ScGe2InSe5 (space group P3m1, trigonal) by LDA -> energy of formation -0.72 eV/atom